r²SCAN gives Ta₂NbWRu₂ (space group Cmmm) (at 10 GPa) a volume of 15.5 Å³ per atom.

PET-OMat-S (machine-learned potential) gives BiMoN₃ (space group Cmcm) (-3% biaxial strain in the (001) plane) a volume of 14.1 Å³ per atom.

SevenNet-0 (machine-learned potential) predicts that B₅N₂As₃ (space group R3m) (remark: doubtful: it relaxed to a cell whose proportions differ from the given one's by over 8%) has a volume of 10.4 Å³ per atom.

r²SCAN predicts that Cu₂HgPbS₄ (space group I4̄2m) (+2% biaxial strain in the (001) plane) (remark: without LO-TO splitting) has a top optical phonon of 293 cm⁻¹.

r²SCAN predicts that orthorhombic BaSi₂ (-3% uniaxial strain along [010], other dimensions held) has an energy relative to the unstrained cell of 5.798 meV/atom and a uniaxial stress, positive in tension of -2.146 GPa.

SevenNet-l3i5 (machine-learned potential) gives HfZr₂C₃ (space group P3m1) (-1.6% biaxial strain in the (0001) plane) (remark: without LO-TO splitting) a top optical phonon of 574 cm⁻¹.

vdW-DF2 gives PdIrGeSi (space group P4mm) a density of states within about 0.2 eV of the Fermi level of 0.399 states/eV per atom and a mean Fermi velocity of 5.596 10⁵ m/s.

r²SCAN predicts that KAlS3 (space group Cmc21) has a static permittivity of 16.7.

GGA-PBEsol predicts that LiLuNiSn (space group F4̄3m) (-2% biaxial strain in the (001) plane) (remark: without LO-TO splitting) has a top optical phonon of 402 cm⁻¹.

SG4 gives Ga3AlP2As2 (space group R3m) an energy of formation of -0.34 eV per atom.

GGA-PBEsol gives LaPt2ZnSi2 (space group P-3m1) a lowest optical phonon at the zone centre (negative if imaginary) of 73.73 cm⁻¹, a resistivity from phonons at 300 K (in the basal plane) of 42.16 μΩ cm, a resistivity from phonons at 300 K (along c) of 84.45 μΩ cm, an electron-phonon coupling constant λ of 1.211 and an electrons' mean free path at 300 K of 2.889 nm.

HSE predicts that V₃Mo₃Pd₂ (space group R32) has a volume of 14.4 Å³ per atom.

r²SCAN predicts that In₅GaP₂Bi₄ (space group C2) (on the lattice of In5GaAs2Bi4) has a mean distance to the nearest neighbour of 2.668 Å and a mean distance from the P site to its 4 nearest neighbours of 2.606 Å.

HSE06+D3(BJ) predicts that SnPt₂S₄Se₂ (space group P3m1) (+1.5% uniaxial strain along [1-100]) has a lowest optical phonon at the zone centre (negative if imaginary) of 31.79 cm⁻¹.

r²SCAN gives Rb₂KAu₃Bi₂ (space group R3̄m) (at 2 GPa) a volume of 31.0 Å³ per atom.

PET-MAD-S 1.6 (machine-learned potential) gives BaZnOPo (space group P6₃mc) (remark: without LO-TO splitting) a top optical phonon of 562 cm⁻¹.

MACE-MPA-0 (machine-learned potential) gives LaAuAl (space group C2/m) a bulk modulus of 43 GPa.

MN15-L predicts that Na₂CaHfTe₄ (space group P2/m) (remark: doubtful) has a mean electron mass of 0.42 electron masses.

r²SCAN gives Na4OBrI (space group I4mm) a calculated band gap of 2.84 eV.

BEEF-vdW gives Ta₂AgCu₅ (space group P4/mmm) a volume of 14.3 Å³ per atom.

HSE gives Sr₂PtAgN (space group P4/mmm) an elastic constant C33 of 242.8 GPa, an elastic constant C44 of 27.38 GPa, a Poisson's ratio (Hill average) of 0.275, a longitudinal speed of sound in a polycrystal of 3.931 km/s, a transverse speed of sound in a polycrystal of 2.190 km/s and an elastic Debye temperature of 256.3 K.

DD-r2SCANH gives BaCa₂F₆ (space group Immm) (on the lattice of BaPb2F6) a calculated smallest direct gap of 11.56 eV.

HSE gives LiAsF₆ (space group Fm3̄m) (on the lattice of LiPF6) a calculated smallest direct gap of 8.440 eV.

r2SCAN+D4 predicts that Hg₂CdZnTe₄ (space group I4̄) has an energy of formation of -0.36 eV per atom.